Calculations on the reaction Rh(CH2CHCHCH2)(Cp)* → Rh(cyclo[CCHCHCHCH])(CH2CHCHCH2)* + H* on Rh(211) precovered with 1.7 (Cp) per nm² (periodic surface cell of 1.78 square nanometres) with harmonic transition-state theory on optB88-vdW//rev-vdW-DF2 (remark: the same calculation in rev-vdW-DF2 missed its lab check on clean surfaces' barriers; the layer rearranges into a higher form than its reference, and a lower one may exist; the search may have missed a lower arrangement of the layer; may be too fast, as any rise to the separated fragments isn't counted) yield a log10 of the forward rate constant in s⁻¹ at 200 °C of 7.9, a log10 of the forward rate constant in s⁻¹ at 300 °C of 8.8, a log10 of the forward rate constant in s⁻¹ at 400 °C of 9.4 and a log10 of the probability of reaction per impinging gas molecule at 300 °C, provided the layer does not block it of 0.0.